O vacancy with added H near the interface of nitrided SiO2 on the polar faces of 4H-SiC, 0.9 Å into the amorphous SiO2 from interface 1, the Si face, (0001), of 4H-SiC against nitrided SiO2 by HSE06 (remark: one site in one model; the passivant doesn't stay bonded at the defect; the defect moves or rebonds away from this site) -> net magnetic moment (spin only) in charge state +2 1 Bohr magnetons, d_min of the H atom (bond to N, q = +2) 1.048 Å, Q(H) from IAO analysis, charge state +2 0.30 e, largest Hirshfeld atomic magnetic moment, on Si, in charge state +2 0.53 Bohr magnetons